Simulation summary

Compound; Space group; Theory; DOS effective mass md* of the conduction band [m_e]; Conduction-band effective DOS at 300 K [per cm³]; Spacing of the two lowest conduction bands in the spin channel of the CBM [eV]; Energy distance to the bottom of the conduction band of opposite spin [eV]; Effective mass of holes [m_e]; Valence-band density-of-states effective mass [m_e]
NiMn2SnO6; P1; r2SCAN+U; 1.2; 3.4e+19; 1.13; 1.84; 2.0; 2.8